Calculated properties

compound & system & theory & remark & principal value of the isotropic elastic dipole tensor, P, for q = 0 (positive = expansive) [eV] \\
\hline
Si-I & scandium at an interstitial site (Sc$_{i}$), global-minimum configuration found for each charge state & r²SCAN & the spin is unsure & 6.8 \\